Computed values

Compound & Space group & System & Method & Remark & Result \\
\hline
HfO2 & Pca21 & Ti on Hf's site next to Zr on Hf's site, charge +1, spin 1/2, about C1 symmetry, nucleus: Ti with 7 O at 1.88 to 2.27 Å, part of the defect, 2.15 Å from the atom with the most spin & r2SCAN on HSE06 geometries & a lower, rearranged state exists; the electron may be partly the host's own & Voronoi atomic spin population ρ -0.032 electrons \\
hydroxylated α-cristobalite SiO$_{2}$(101) (single silanols, 4.9 OH/nm²) & - & gain peak (mostly the O-H stretch of hydrogen-bonded OH bonded to Si) in the infrared difference spectrum (after less before, reacting groups only, field normal to the surface, 20 cm-1 line width) of the step O-SiMe3* + ZrCl4 → O-ZrCl3* + SiMe3Cl (earlier: SiMe3(NMe2) binds at O-H and loses NMe2 as HNMe2), 1.6 nm² per periodic cell & r2SCAN+rVV10 & not checked against measurements; the product may have lower forms & integrated absorption intensity A gained per cell, as for one IR line of equal height 120 km/mol \\